Calculated properties

- amorphous form of InGaZnO$_{4}$, O atom (bonded to 1 Ga and 2 Zn; 3.81 Å from the defect) at an O vacancy (charge 0; the missing O was bonded to 2 In and 1 Zn; nearest metals In at 1.7 Å, In at 2.0 Å, Zn at 2.6 Å, Ga at 3.4 Å and Ga at 3.7 Å): r2SCAN meta-GGA (remark: not checked against measurements; a learned potential made the glass; with the core hole its sign may differ) ΔE$_{B}$(O 1s, initial state) with respect to the pristine-film O average 0.58 eV, O 1s binding energy shift without final-state effects, relative to the same atom in the absence of the defect 0.34 eV